Simulation summary

Compound & Space group & System & Functional & Computed band-gap energy [eV] \\
\hline
Au3NbTe4 & P-43m & -1% biaxial strain in the (110) plane & HSE06 hybrid DFT & 1.5 \\